First-principles data

slab model of the tetragonal HfO2 (112) surface (P42/nmc, free-standing, 8 cation layers), clean surfaces, biaxial strain ε = +3%, indices of the 3.6 × 3.6 × 5.2 Å bulk cell | r²SCAN+rVV10 (remark: not checked against measurements; it may have no barrier to the lower form; only metastable; the k-mesh can miss a band edge) | ionisation potential averaged over the two faces 5.96 eV | average electron affinity (EA) of the top and bottom surfaces 1.73 eV | calculated band gap (counting any surface states) 4.22 eV
unsupported 6-cation-layer slab model of the rutile (P42/mnm) SnO2 (110) surface, 2×1 supercell, non-passivated, 2 Ga_Sn and 1 V_O in each 43 Å² cell, dopants placed in the interior (middle) layers | r²SCAN+rVV10 (remark: not checked against measurements; the k-mesh can miss a band edge) | IP (surface with the higher vacuum level) 7.77 eV | ionization potential (IP) at the face with the lower vacuum level 7.72 eV | electron affinity Eea of the termination with the higher vacuum energy 6.52 eV | χ (surface with lower E_vac) 6.47 eV | calculated band gap (counting any surface states) 1.25 eV
a free-standing (100) film of 6 cation layers cut from body-centred tetragonal (P42/mnm) GaN, indexed on a 5.5 × 5.5 × 3.2 Å cell, 2×1 cell, with 4 H2O taken up on each face per 35 Å² cell | one-shot HSE06 on r²SCAN+rVV10 orbitals and geometries (remark: not checked against measurements; sensitive to the arrangement of H; the k-mesh can miss a band edge) | ionisation potential averaged over the two faces 5.07 eV | average electron affinity (EA) of the top and bottom surfaces 1.86 eV | calculated band gap (counting any surface states) 3.21 eV
a free-standing (001) film of 6 cation layers cut from monoclinic (P21/c) Hf0.5Zr0.5O2, Hf and Zr in alternate planes, 2×1 cell, bare, doped with 1 N for O and 1 F for O per 53 Å² cell, dopants in the middle layers | one-shot HSE06 on r²SCAN+rVV10 orbitals and geometries (remark: not checked against measurements; the k-mesh can miss a band edge) | surface ionization energy, face with the higher undoped-film vacuum level 8.69 eV | E_vac − E_VBM at the face with the lower vacuum level before doping 7.79 eV | electron affinity at the face with the higher pre-doping vacuum level 3.67 eV | χ, face with the lower vacuum level pre-doping 2.77 eV | calculated band gap (counting any surface states) 5.02 eV
free-standing (101)-oriented anatase TiO2 film (I41/amd, 6 cation layers thick), 2x1 cell, bare film, La-doped at 1 Ti sites with 1 interstitial H, cell area 39 Å², dopants in the 2nd cation layer | r²SCAN+rVV10 (remark: not checked against measurements; the k-mesh can miss a band edge) | depth of the valence band maximum below the vacuum level of the face near the dopants 7.41 eV | ionization energy I of the face farther from the dopants 7.60 eV | electron affinity of the surface near the dopants 4.81 eV | electron affinity of the far surface 5.00 eV | calculated band gap (counting any surface states) 2.60 eV
slab model of the tetragonal ZrO2 (101) surface (P42/nmc, free-standing, 8 cation layers), each surface loses 4 O per 45 Å² cell and gains 2 F per O lost, hkl referred to a 3.6 × 3.6 × 5.2 Å cell | one-shot HSE06 on r²SCAN+rVV10 orbitals and geometries (remark: this method missed its lab check; it may have no barrier to the lower form; only metastable; the k-mesh can miss a band edge) | E_vac − E_VBM(bulk) on the side with the lower vacuum level 9.03 eV
slab model of the monoclinic HfO2 (-111) surface (P21/c, free-standing, 6 cation layers), with 2 H2O taken up on each face, doped with 1 Ti for Hf per 44 Å² cell, dopants in the outermost cation layer | r²SCAN+rVV10 (remark: not checked against measurements; sensitive to the arrangement of H; the k-mesh can miss a band edge) | depth of the valence band maximum below the vacuum level of the face near the dopants 6.65 eV | ionization energy I of the face farther from the dopants 6.50 eV | electron affinity of the surface near the dopants 3.22 eV | electron affinity of the far surface 3.07 eV | calculated band gap (counting any surface states) 3.43 eV
substrate-free Hf0.5Zr0.5O2 film with a thickness of 6 cation layers, cut parallel to the (001) plane of the polar Pca21 crystal, P along c, Hf and Zr in alternate planes, 1×2 periodicity, 2 OH⁻ on the positive polar surface and 2 H⁺ on the negative polar surface, doping 2 Sm_Hf and 1 V_O per 53 Å², dopant sites in the top cation layer of the positive polar surface | r²SCAN+rVV10 (remark: not checked against measurements; includes a lasting rearrangement of the host; sensitive to the arrangement of H; the k-mesh can miss a band edge; 4f levels left out) | ionisation energy of the positively polarised face 6.24 eV | ionisation energy at the polarisation's negative face 5.55 eV | EA (positive polar face) 2.37 eV | P− surface electron affinity 1.68 eV | calculated band gap (counting any surface states) 3.87 eV